YScO4 (space group Cm) was studied in DFT (r2SCAN), where its cell volume per atom equals 11.7 A^3/atom.

A neutral Sb-on-Ag antisite in V3Ag2SbS6 (space group P-62m) (36-atom cell) was studied in hybrid DFT (HSE06), where its DOS near E_F (about ±0.4 eV) equals 0.310 states/eV per atom.

Ge2SeO3 (space group P21) was studied in hybrid DFT (HSE06), where its E_mix (ref. GeO₂ and GeSe₂, both P41212) equals 57.31 meV/atom.

ordered Ta₁.₅Nb₁.₅WC₂ (space group P3m1) was studied in DFT-PBEsol, where its DOS near E_F (about ±0.4 eV) equals 0.378 states/eV per atom.

A substitutional lead impurity at the gallium site in URhGa (space group P-62m) (doped with 11.1% lead) was studied in TM, where its DOS near E_F (about ±0.4 eV) equals 1.331 states/eV per atom, its spin polarization P close to the Fermi level equals 50.13 %, its net spin magnetization integrated over the cell equals 16.76 μ_B and its highest spin moment of any atom equals 1.924 μ_B.

The (11-20) surface of TiPt3Si6 (space group P3m1) (7.6 Å film) was studied in r2SCAN+SOC, where its calculated energy band gap equals 0.00 eV.

Within hybrid DFT (HSE06), Pb2Sn3HgTe6 (space group P-1) is found to have a DOS near E_F (about ±0.4 eV) of 0.251 states/eV per atom.

Within HSEsol, Co5GaBC (space group Imm2) (remark: doubtful: it relaxed to a cell whose proportions differ from the given one's by over 8%) is found to have a calculated energy band gap of 0.00 eV.

Within r2SCAN+rVV10, a (001) slab of PdNi₄Cu₄ (space group I4/mmm) (t_film = 7.1 Å) is found to have an electron work function of 4.73 eV.

A substitutional nitrogen impurity at the oxygen site (site 2 of 8) in ordered Hf₀.₇₅Zr₀.₂₅O₂ (space group Pm) (1 out of 16) was studied in hybrid DFT (HSE06) (remark: doubtful), where its calculated largest gap near E_F equals 2.434 eV.

V₄AlSe₈ (space group F-43m) was studied in DFT-PBEsol, where its lowest zone-center optical phonon frequency (negative if imaginary) equals 87.75 cm⁻¹.

The (100) surface of Fe2Pd8Al (space group C2/m) (19.8 Å film) was studied in DFT (LDA), where its DOS near E_F (about ±0.2 eV) equals 0.686 states/eV per atom, its spin polarization P close to the Fermi level equals -54.98 % and its highest spin moment of any atom equals 3.440 μ_B.

Within DD-RSH-CAM, a substitutional phosphorus impurity at the oxygen site (site 5 of 8) in BaHf₂O₅ (space group C2/m) (1 out of 30) is found to have a calculated occupied-unoccupied gap of 2.820 eV, a net spin magnetization integrated over the cell of 1 μ_B and a highest spin moment of any atom of 0.503 μ_B.

Within DFT (r2SCAN), a (11-20) slab of TlO₃Cl (space group R3m) (t_film = 6.0 Å) is found to have a mean nearest-neighbour (NN) spacing of 1.746 Å, a height difference between the highest and lowest nuclei in the film of 4.949 Å and a smallest interatomic separation of 1.477 Å.

Within PBEsol+DMFT, a (100) slab of ScRu₂Ga₂ (space group P4/mbm) (t_film = 3.5 Å) is found to have a calculated energy band gap of 0.00 eV.

Within rev-vdW-DF2, HfZrI2Br2Cl2 (space group C2) is found to have an enthalpy of formation of -1.58 eV atom⁻¹.

A substitutional iodine impurity at the selenium site in FrAu₃Se₂ (space group P-3m1) (1 out of 12) was studied in hybrid DFT (HSE06), where its calculated largest gap near E_F equals 1.687 eV and its calculated occupied-unoccupied gap equals 0.000 eV.

A substitutional iridium impurity at the magnesium site in MgSiO₃ post-perovskite (1 out of 6) was studied in hybrid DFT (HSE06), where its lattice constant a equals 2.669 Å, its b-axis lattice constant equals 9.337 Å, its unit cell dimension c equals 6.773 Å, its average distance from the impurity site to the 8 nearest atoms equals 2.307 Å and its lattice volume change on a per-atom basis equals 4.253 %.

Within HSE06+D3, a two-dimensional structure of ordered MoS₀.₅SeTe₀.₅ (space group Cm) (2L) is found to have a calculated energy band gap of 1.67 eV.

Pd₂AuCu₃ (space group P4/mmm) was studied in DFT-PBEsol, where its cell volume per atom equals 13.3 A^3/atom.

Within DFT-PBEsol, Mg substituting for Zn (site 2 of 3) in Ca6Zn5Ga (space group C2/m) (1 in 15) is found to have an energy of substitution of 0.35 eV.

Within PET-OMat-S (machine-learned potential), a neutral palladium-on-indium antisite in CrPd₆In (space group P4/mmm) (32-atom supercell, referenced to the pure elements) is found to have an E_form of 1.66 eV.

Cd substituting for Pd in CaPd4Sn2 (space group I4/mcm) (1 in 16) was studied in GAM (remark: doubtful: it includes the strain energy of another functional's geometry), where its energy of substitution equals 1.09 eV.

A neutral sulfur vacancy defect (site 1 of 2) in ordered Hg₀.₂Zn₀.₈S₀.₄Te₀.₆ (space group R3m) (calculated in a cell of 40 atoms) was studied in rMS-RPBEl, where its net spin magnetization integrated over the cell equals 0.097 μ_B and its highest spin moment of any atom equals 0.015 μ_B.

A neutral Sn interstitial in Sc2SnN (space group P63/mmc) (32-atom cell, from the pure elements) was studied in DFT (r2SCAN), where its E_form equals 6.34 eV.

A neutral gallium vacancy defect (14-fold site) in ScRh₄Ga₃ (space group R-3m) (32-atom supercell, referenced to the pure elements) was studied in DFT-PBEsol, where its E_form equals 2.35 eV.

A neutral phosphorus-on-aluminum antisite (site 2 of 7) in Al₇P₅As₂ (space group Cm) (calculated in a cell of 42 atoms) was studied in DFT (r2SCAN), where its average displacement of first-nearest-neighbor atoms away from the defect site equals 0.063 Å and its greatest distance moved by any host atom equals 0.094 Å.

A substitutional arsenic impurity at the selenium site in ordered Cd₀.₂₅Hg₀.₇₅Se₀.₂₅Te₀.₇₅ (space group R3m) (1 out of 4) was studied in PET-OMat-S+D3(BJ) (machine-learned potential), where its energy of substitution equals 1.07 eV.

ordered In₀.₈Al₀.₂P₀.₄Sb₀.₆ (space group Cm) was studied in EV93, where its effective mass of electrons equals 0.06 m₀.

Within HISS, Y substituting for K in K2HfTaO6 (space group Fm-3m) (1 in 8) is found to have a DOS near E_F (about ±0.4 eV) of 0.257 states/eV per atom.

Within hybrid DFT (HSE06), a substitutional germanium impurity at the silicon site (site 1 of 5) in Ti₃Si₅C₈ (space group R3m) (doped with 5% germanium) is found to have a calculated largest gap near E_F of 1.591 eV and a calculated occupied-unoccupied gap of 1.591 eV.

A neutral O interstitial in LuPb2SbO6 (space group C2/m) (30-atom cell, from the pure elements) was studied in DFT-PBEsol (remark: doubtful: the cell's symmetry or starting geometry may have kept it from a lower structure), where its E_form equals 2.74 eV.